Calculated properties

At the DFT (r2SCAN) level, Pd$_{3}$Pb$_{2}$P (No. 36) shows a magnetic moment of 0.00 μ_B/atom.